Computed values

Crystal; System; Functional; Remark; Standard Gibbs energy change at 25 °C [kJ/mol]
aqueous conversion of [Mg(HO2)(OH)(H2O)3] (trigonal bipyramidal, singlet, ligand bound by 1 O, protonated at O) to [Mg(H2O2)(OH)2(H2O)2] (trigonal bipyramidal, singlet, ligand bound by 1 OH, protonated at O and coordinated O); "balanced by liquid water; ligand, in any protonation state: peroxide"; PBE0-D3(BJ)/SMD//B3LYP-D4 with no outer waters; not checked against measurements; -1.1
aqueous conversion of [Ce(H2O)9]⁴⁺ (tricapped trigonal prismatic, singlet) to [Ce(H2O)8]⁴⁺ (square antiprismatic, singlet); balanced by liquid water; r2SCAN-D4/SMD//B3LYP-D4 with no outer waters; not checked against measurements; 8.8
aqueous conversion of [MoO2(C4H5O6)(OH)(H2O)] (distorted octahedral, singlet, ligand bound by 1 alcohol OH and 1 carboxyl O, protonated at alcohol O, carboxyl O and coordinated alcohol O) to [MoO2(C4H5O6)(OH)(H2O)] (octahedral, singlet, ligand bound by 1 alcohol O and 1 carboxyl O, protonated at alcohol O and carboxyl O ×2); ligand, in any protonation state: L-tartrate; r2SCAN-D4/SMD//B3LYP-D4 with no outer waters; not checked against measurements; 10.2
aqueous conversion of [TaO(C4H5O4)(OH)2(H2O)2] (distorted octahedral, singlet, ligand bound by 1 carboxyl O, protonated at carboxyl O) to [Ta(C4H5O4)(OH)4] (octahedral, singlet, ligand bound by 2 carboxyl O, protonated at carboxyl O); "balanced by liquid water; ligand, in any protonation state: succinate"; ωB97M-V/SMD//B3LYP-D4 with no outer waters; not checked against measurements; 1.7
aqueous conversion of [CeBr(H2O)8]²⁺ (tricapped trigonal prismatic, doublet) to [CeBr(H2O)7]²⁺ (dodecahedral, doublet); balanced by liquid water; r2SCAN-D4/SMD//B3LYP-D4 with no outer waters; "not checked against measurements; Ce's f orbital was held fixed, which can move it by several kJ/mol"; 5.9
aqueous conversion of [Zr(C2O4)2(H2O)4] (square antiprismatic, singlet, ligand bound by 4 carboxyl O) to [Zr(C2O4)2(H2O)5] (tricapped trigonal prismatic, singlet, ligand bound by 4 carboxyl O); "balanced by liquid water; ligand, in any protonation state: oxalate"; PBE0-D3(BJ)/SMD//B3LYP-D4 with no outer waters; not checked against measurements; 38.5
the aqueous conversion of [Mg(C3H2O4)(H2O)4] (octahedral, singlet, ligand bound by 2 carboxyl O) to [Mg(C3H2O4)(H2O)5] (octahedral, singlet, ligand bound by 1 carboxyl O); "balanced by liquid water; ligand, in any protonation state: malonate"; ωB97M-V/SMD//B3LYP-D4 with no outer waters; not checked against measurements; 22.1
aqueous conversion of [Ga(C2H5O7P2)(OH)(H2O)2]⁻ (trigonal bipyramidal, singlet, ligand bound by 2 phosphoryl O, protonated at alcohol O and phosphoryl O) to [Ga(C2H6O7P2)(OH)2(H2O)]⁻ (trigonal bipyramidal, singlet, ligand bound by 2 phosphoryl O, protonated at alcohol O and phosphoryl O ×2); "balanced by liquid water; ligand, in any protonation state: 1-hydroxyethane-1,1-diphosphonate"; PBE0-D3(BJ)/SMD//B3LYP-D4 with no outer waters; not checked against measurements; 7.1
aqueous conversion of [Ca(NH3)(H2O)7]²⁺ (square antiprismatic, singlet) to [Ca(NH3)(H2O)5]²⁺ (octahedral, singlet); balanced by liquid water; PBE0-D3(BJ)/SMD//B3LYP-D4 with no outer waters; not checked against measurements; 1.1
aqueous conversion of [Ni(NH3)(OH)(H2O)4]⁺ (octahedral, triplet) to [Ni(NH3)(OH)(H2O)3]⁺ (square pyramidal, triplet); balanced by liquid water; r2SCAN-D4/SMD//B3LYP-D4 with no outer waters; not checked against measurements; 9.9
the aqueous conversion of [Co(C2O4)(H2O)4]⁺ (octahedral, singlet, ligand bound by 2 carboxyl O) to [Co(C2HO4)(OH)(H2O)3]⁺ (octahedral, quintet, ligand bound by 2 carboxyl O, protonated at carboxyl O); "balanced by liquid water; ligand, in any protonation state: oxalate"; r2SCAN-D4/SMD//B3LYP-D4 with no outer waters; not checked against measurements; 46.0
aqueous conversion of [Cu(SO4)(H2O)5] (octahedral, doublet, ligand bound by 1 sulfuryl O) to [Cu(SO4)(H2O)3] (square pyramidal, doublet, ligand bound by 2 sulfuryl O); "balanced by liquid water; ligand, in any protonation state: sulfate"; LC-ωPBE-D3(BJ)/SMD//B3LYP-D4 with no outer waters; not checked against measurements; -10.9
the aqueous conversion of [TaF(OH)4(H2O)] (octahedral, singlet) to [TaF(OH)4] (trigonal bipyramidal, singlet); balanced by liquid water; ωB97M-V/SMD//B3LYP-D4 with no outer waters; not checked against measurements; 16.2
aqueous conversion of [Sc(C4H4O6)(H2O)4]⁺ (pentagonal bipyramidal, singlet, ligand bound by 1 alcohol OH and 2 carboxyl O, protonated at alcohol O and coordinated alcohol O) to [Sc(C4H4O6)(H2O)5]⁺ (square antiprismatic, singlet, ligand bound by 1 alcohol OH and 2 carboxyl O, protonated at alcohol O and coordinated alcohol O); "balanced by liquid water; ligand, in any protonation state: L-tartrate"; r2SCAN-D4/SMD//B3LYP-D4 with no outer waters; not checked against measurements; 13.0
aqueous conversion of [In(C3H6NO3)(H2O)4]²⁺ (octahedral, singlet, ligand bound by 1 amine N and 1 carboxyl O, protonated at alcohol O) to [In(C3H7NO3)(OH)(H2O)4]²⁺ (octahedral, singlet, ligand bound by 1 carboxyl O, protonated at alcohol O and amine N); "balanced by liquid water; ligand, in any protonation state: L-serinate"; LC-ωPBE-D3(BJ)/SMD//B3LYP-D4 with no outer waters; not checked against measurements; 17.5
aqueous conversion of [Cu(C5H7O2)(OH)]⁻ (T-shaped, singlet, ligand bound by 2 carbonyl O) to [Cu(C5H7O2)(OH)]⁻ (linear, singlet, ligand bound by 1 C); ligand, in any protonation state: acetylacetonate; r2SCAN-D4/SMD//B3LYP-D4 with no outer waters; not checked against measurements; 5.7
aqueous conversion of [Zn(C3H6NO3)(H2O)4]⁺ (octahedral, singlet, ligand bound by 1 amine N and 1 carboxyl O, protonated at alcohol O) to [Zn(C3H6NO3)(H2O)3]⁺ (square pyramidal, singlet, ligand bound by 1 amine N and 1 carboxyl O, protonated at alcohol O); "balanced by liquid water; ligand, in any protonation state: L-serinate"; LC-ωPBE-D3(BJ)/SMD//B3LYP-D4 with no outer waters; not checked against measurements; -1.5
aqueous conversion of [Sc(NH2OH)(H2O)6]³⁺ (capped trigonal prismatic, singlet, ligand bound by 1 O on N, protonated at amine N) to [Sc(NH2OH)(H2O)7]³⁺ (dodecahedral, singlet, ligand bound by 1 O on N, protonated at amine N); "balanced by liquid water; ligand, in any protonation state: hydroxylamine"; ωB97M-V/SMD//B3LYP-D4 with 12 explicit outer waters and a learned potential's vibrations; "not checked against measurements; unsure by about 10 kJ/mol; a structure keeps a stray imaginary mode"; 11.0
aqueous conversion of [Al(C2H5O7P2)(H2O)4] (octahedral, singlet, ligand bound by 2 phosphoryl O, protonated at alcohol O and phosphoryl O) to [Al(C2H6O7P2)(OH)(H2O)4] (octahedral, singlet, ligand bound by 1 phosphoryl O, protonated at alcohol O and phosphoryl O ×2); "balanced by liquid water; ligand, in any protonation state: 1-hydroxyethane-1,1-diphosphonate"; ωB97M-V/SMD//B3LYP-D4 with 12 explicit outer waters and a learned potential's vibrations; "not checked against measurements; unsure by about 10 kJ/mol"; 34.0
aqueous conversion of [Ag(NH2OH)(H2O)3]⁺ (roughly seesaw, singlet, ligand bound by 1 amine N, protonated at O on N) to [Ag(NH2OH)(H2O)]⁺ (linear, singlet, ligand bound by 1 amine N, protonated at O on N); "balanced by liquid water; ligand, in any protonation state: hydroxylamine"; PBE0-D3(BJ)/SMD//B3LYP-D4 with no outer waters; not checked against measurements; -6.1
the aqueous conversion of C5H9NO4 (singlet, protonated at amine N and carboxyl O) to C5H9NO4 (singlet, closed by a hydrogen bond from an acidic OH to another of its oxygens, protonated at amine N and carboxyl O); ligand, in any protonation state: L-glutamate; LC-ωPBE-D3(BJ)/SMD//B3LYP-D4 with no outer waters; not checked against measurements; -8.2
aqueous conversion of [Hg(C2H3O2)(H2O)3]⁺ (roughly trigonal bipyramidal, singlet, ligand bound by 2 carboxyl O) to [Hg(C2H3O2)(H2O)5]⁺ (octahedral, singlet, ligand bound by 1 carboxyl O); "balanced by liquid water; ligand, in any protonation state: acetate"; r2SCAN-D4/SMD//B3LYP-D4 with no outer waters; not checked against measurements; 4.3
aqueous conversion of C2H6O7P2²⁻ (singlet, protonated at alcohol O and phosphoryl O ×2) to C2H6O7P2²⁻ (singlet, closed by a hydrogen bond from an acidic OH to another of its oxygens, protonated at alcohol O and phosphoryl O ×2); ligand, in any protonation state: 1-hydroxyethane-1,1-diphosphonate; ωB97M-V/SMD//B3LYP-D4 with no outer waters; not checked against measurements; -16.5
aqueous conversion of [Sc(NH3)(H2O)7]³⁺ (square antiprismatic, singlet) to [Sc(NH3)(H2O)5]³⁺ (octahedral, singlet); balanced by liquid water; ωB97M-V/SMD//B3LYP-D4 with no outer waters; not checked against measurements; -7.4
aqueous conversion of [La(SO4)(H2O)7]⁺ (capped square antiprismatic, singlet, ligand bound by 2 sulfuryl O) to [La(SO4)(H2O)8]⁺ (capped square antiprismatic, singlet, ligand bound by 1 sulfuryl O); "balanced by liquid water; ligand, in any protonation state: sulfate"; PBE0-D3(BJ)/SMD//B3LYP-D4 with no outer waters; not checked against measurements; 12.7
aqueous conversion of [Ce(C6H5O2)(H2O)7]²⁺ (capped square antiprismatic, doublet, ligand bound by 1 phenolic O and 1 phenolic OH, protonated at coordinated phenolic O) to [Ce(C6H5O2)(H2O)8]²⁺ (tricapped trigonal prismatic, doublet, ligand bound by 1 phenolic O, protonated at phenolic O); "balanced by liquid water; ligand, in any protonation state: catecholate"; LC-ωPBE-D3(BJ)/SMD//B3LYP-D4 with no outer waters; not checked against measurements; 15.2
the aqueous conversion of [Cu(C3H2O4)2(H2O)]³⁻ (T-shaped, singlet, ligand bound by 2 carboxyl O) to [Cu(C3H2O4)2]³⁻ (tetrahedral, singlet, ligand bound by 4 carboxyl O); "balanced by liquid water; ligand, in any protonation state: malonate"; PBE0-D3(BJ)/SMD//B3LYP-D4 with no outer waters; not checked against measurements; -1.9
the aqueous conversion of [Cu(SO4)(OH)(H2O)3]⁻ (square pyramidal, doublet, ligand bound by 1 sulfuryl O) to [Cu(SO4)(OH)(H2O)2]⁻ (square planar, doublet, ligand bound by 1 sulfuryl O); "balanced by liquid water; ligand, in any protonation state: sulfate"; PBE0-D3(BJ)/SMD//B3LYP-D4 with no outer waters; not checked against measurements; 3.9
aqueous conversion of [NiF2(H2O)4] (octahedral, triplet) to [NiF2(H2O)3] (square pyramidal, triplet); balanced by liquid water; LC-ωPBE-D3(BJ)/SMD//B3LYP-D4 with no outer waters; not checked against measurements; 8.2
aqueous conversion of [Co(CH5N)(H2O)5]²⁺ (octahedral, quartet, ligand bound by 1 amine N) to [Co(CH5N)(H2O)4]²⁺ (trigonal bipyramidal, quartet, ligand bound by 1 amine N); "balanced by liquid water; ligand, in any protonation state: methylamine"; ωB97M-V/SMD//B3LYP-D4 with no outer waters; not checked against measurements; 22.7
aqueous conversion of [Zr(H3SiO4)2(OH)2(H2O)3] (pentagonal bipyramidal, singlet, ligand bound by 2 O, protonated at O ×6) to [Zr(H3SiO4)2(OH)2(H2O)2] (octahedral, singlet, ligand bound by 2 O, protonated at O ×6); "balanced by liquid water; ligand, in any protonation state: silicate"; r2SCAN-D4/SMD//B3LYP-D4 with no outer waters; not checked against measurements; -17.4
the aqueous conversion of [Fe(H2PO2)(H2O)5]²⁺ (octahedral, sextet, ligand bound by 1 O) to [Fe(H3PO2)(OH)(H2O)4]²⁺ (octahedral, sextet, ligand bound by 1 O, protonated at O); "balanced by liquid water; ligand, in any protonation state: hypophosphite"; r2SCAN-D4/SMD//B3LYP-D4 with no outer waters; not checked against measurements; 2.2